Computed values

Task: estimate the spin-polarised G0W0 from HSE06 (with r2SCAN+U's spin-orbit coupling added) result for Ni₉CuO₁₀ in P1̄.
Answer: margin from the conduction edge up to the lowest empty d level by G0W0 from HSE06 with spin-orbit coupling 0.00 eV